Formula & Symmetry & Theory & Result \\
\hline
FeAlCrO$_{4}$ & C2/c & r2SCAN+U & hole effective mass at 11° from the a axis 4.2 m0; m$_{h}$* (11° from c*) 7.5 m0; hole effective mass along the b axis 15 m0 \\
InNpSnCl$_{6}$ & P$\bar{3}$1c & r2SCAN+rVV10 & effective hole mass parallel to the ab plane 34 m0; hole effective mass along the c axis 42 m0 \\
Rb2KHTe & P4/mmm & r2SCAN+rVV10 & effective hole mass parallel to the ab plane 2.8 m0; hole effective mass along the c axis 0.46 m0 \\
Ba3ThF10 & Cmcm & r2SCAN & hole effective mass along the c axis 1.7 m0 \\
Ti2GeO6 & Ibam & r2SCAN & hole effective mass along the c axis 4.2 m0; hole effective mass along the b axis 4.3 m0; hole mass along the a-axis 17 m0 \\
Bi3NbO7 & C2221 & r2SCAN & hole mass along the a-axis 1.6 m0; hole effective mass along the b axis 2.6 m0; hole effective mass along the c axis 4.7 m0 \\
BaAg$_{2}$GeSe$_{2}$S$_{2}$ & C2 & r2SCAN+rVV10 & m$_{h}$* (10° from c*) 0.34 m0; hole effective mass at 10° from the a axis 0.42 m0; hole effective mass along the b axis 0.71 m0 \\
KRhIO6 & P312 & r2SCAN & effective hole mass parallel to the ab plane 3.3 m0; hole effective mass along the c axis 14 m0 \\
CuPt-ordered InGaP2 & R3m & r2SCAN & effective hole mass parallel to the ab plane 0.30 m0; hole effective mass along the c axis 1.2 m0 \\
Ca3Co(SeO3)4 & I41/a & r2SCAN+U & effective hole mass parallel to the ab plane 6.4 m0 \\
RaMg$_{2}$Se$_{3}$ & Immm & r2SCAN+rVV10 & hole effective mass along the b axis 0.25 m0; hole effective mass along the c axis 0.72 m0; hole mass along the a-axis 1.1 m0 \\
double perovskite Ca$_{2}$InTaO$_{6}$ & - & r2SCAN & hole effective mass along the b axis 4.5 m0; hole eff. mass (8° from [10$\bar{1}$]) 4.7 m0; hole effective mass at 27° from the a* axis 5.4 m0 \\
tungsten sulfoselenide & P$\bar{3}$m1 & r2SCAN+rVV10 & effective hole mass parallel to the ab plane 0.69 m0; hole effective mass along the c axis 0.99 m0 \\
KAsBr4 & C2/c & r2SCAN+rVV10 & hole effective mass along the b axis 1.5 m0; hole effective mass m$_{h}$* at 17° from [001] 1.7 m0; hole effective mass at 17° from the a* axis 4.1 m0 \\
PrWN3 & R3c & r2SCAN & effective hole mass parallel to the ab plane 1.6 m0; hole effective mass along the c axis 1.6 m0 \\
Cd$_{2}$Mn$_{3}$O$_{8}$ & C2/m & r2SCAN+U & hole effective mass at 5° from the a* axis 2.2 m0; hole effective mass along the b axis 3.1 m0; hole effective mass m$_{h}$* at 5° from [001] 8.2 m0 \\